According to transition-state theory with Eckart tunneling on PBE0-D3(BJ)//ωB97X-D3(BJ), the bimolecular gas-phase exchange RhH(CO)₄ + SiH₂Cl₂ → RhCl(CO)₄ + SiH₃Cl (remark: not checked against measurements; part of the path wasn't followed, so the barrier may be higher) has a log10 of the rate constant in cm³ molecule⁻¹ s⁻¹ (100 °C, high-pressure limit) of -34.7, a log10 of the rate constant in cm³ molecule⁻¹ s⁻¹ (200 °C, high-pressure limit) of -30.4, a log10 of the rate constant in cm³ molecule⁻¹ s⁻¹ (300 °C, high-pressure limit) of -27.6 and a log10 of the rate constant in cm³ molecule⁻¹ s⁻¹ (400 °C, high-pressure limit) of -25.6.
At the DFT (r2SCAN) level, a bismuth substitutional on aluminum in α-Al₂O₃ shows a Bader charge of the Bi atom (defect charge +2) of 2.68 e, a Bader charge of the Bi atom (defect charge +1) of 2.28 e, a Bader charge of the Bi atom (defect charge 0) of 1.99 e, a Bader charge of the Bi atom (defect charge -1) of 1.38 e and a Bader charge of the Bi atom (defect charge -2) of 0.73 e.
According to ωB97M-V//ωB97X-D3(BJ), gaseous SiHCl3 (name: trichlorosilane (TCS)) has a vertical ionization energy of 11.85 eV, an adiabatic ionization energy of 11.30 eV and an adiabatic electron affinity of 0.42 eV.
At the PW6B95-D3(BJ)//ωB97X-D3(BJ) level, the gas-phase abstraction Si(CH3)3(N(CH3)2) + H → Si(CH3)3(N(CH2)(CH3)) + H2 shows a reaction enthalpy at 298 K of -59.4 kJ/mol.
According to RPBE//rev-vdW-DF2, Hacac* → acac* + H* on the Cu(111) surface (Hacac: acetylacetone (enol), acac: acetylacetonate) (remark: not checked against measurements) has a reaction energy (each species adsorbed separately) of 0.43 eV.
At the PBEsol on r²SCAN geometries level, Ti-site Na in amorphous Ti₄₂C₁₇N₄₁ (mean over sites) (remark: not checked against measurements; a learned potential made the glass; only 2 sites gave a value; sites were chosen for an easy hop of the host's atom) shows a binding energy to a neighbouring Ti vacancy (positive if they attract) of 0.57 eV.
According to DFT (r2SCAN), O vacancy with added H near the amorphous Al₂O₃/amorphous InGaZnO₄ interface (1.5 Å into the amorphous InGaZnO4 from interface 1) (remark: one site in one model; the passivant doesn't stay bonded at the defect; this method missed its lab check) has a O-H bond length (charge state +3) of 0.994 Å, a harmonic O-H stretch wavenumber (charge state +3) of 3109 cm-1, an anharmonic O-H stretch wavenumber (charge state +3) of 2711 cm-1, a harmonic O-D stretch wavenumber (charge state +3) of 2264 cm-1 and an anharmonic O-D stretch wavenumber (charge state +3) of 2059 cm-1.
At the HISS level, Au on Si's site next to C on Si's site in diamond cubic Si (Fd-3m) (net spin 0 μB at charge +1 and 1 μB at charge 0) (remark: this method missed its lab check) shows a transition level above valence band (+1/0) of 0.35 eV and a transition level below conduction band (+1/0) of 1.07 eV.
At the r²SCAN+rVV10 level, anatase TiO₂ co-doped with 1 Sc and 1 V on Ti sites per 8 formula units (lowest arrangement found, stress-free, space group P-42m, the ideal anatase cell's axes a ≤ b) (remark: this method missed its lab check) shows a soft-mode frequency along a of 192 cm-1, a soft-mode frequency along b of 192 cm-1, a soft-mode frequency along c of 304 cm-1, a soft-mode share of the ionic permittivity along a of 0.13, a soft-mode share of the ionic permittivity along b of 0.13 and a soft-mode share of the ionic permittivity along c of 0.58.
At the r²SCAN+rVV10 level, the reaction O-H* + SiH(NMe2)3 → O-SiH(NMe2)2* + HNMe2 (SiH(NMe2)3 = tris(dimethylamino)silane) at a full inhibitor layer of (dimethylamino)trimethylsilane (bound by SiMe3(NMe2) + H* → SiC3H9* + C2H7N; 2.8 per nm²), less one molecule per cell, on a-SiO₂ with a surface OH coverage of 4.1 per nm² (1.45 nm² cell) (remark: not checked against measurements; one patch of a glass that a learned potential made; the by-product is still bonded; the slab has a lower form) shows a reaction energy (from the separated reactants to an intermediate that still holds the by-product) of -0.05 eV.
At the hybrid DFT (HSE06) level, an iron substitutional on titanium in rutile TiO₂ (charge 0, spin 2, about D2h symmetry, nucleus: O with 3 Ti at 1.95 to 1.96 Å, 4.54 Å from the atom with the most spin, mean of 2 alike) shows a principal ¹⁷O hyperfine value (smallest in size) of -0.16 MHz, a principal ¹⁷O hyperfine value (middle in size) of -0.22 MHz, a principal ¹⁷O hyperfine value (largest in size) of -0.85 MHz and a core-polarization part of the isotropic ¹⁷O hyperfine coupling of 0.05 MHz.
At the RPBE level, 5-atom Mo cluster on the W(110) surface (lowest form found, unreacted with the surface) (remark: the same calculation in r2SCAN+rVV10 missed its lab check) shows a binding energy per atom against isolated adatoms (positive if bound) of 0.22 eV, an energy to detach one atom as an isolated adatom of 0.22 eV, an energy per atom relative to the bulk metal of 0.38 eV, a binding energy per atom against free atoms (positive if bound) of 5.27 eV and an energy to split into adsorbed clusters of 3 and 2 atoms of 0.57 eV.